Calculated properties

PBEsol predicts that Sn2Ge5C (P3m1) has a ΔH<sub>f</sub> of 0.33 eV atom⁻¹.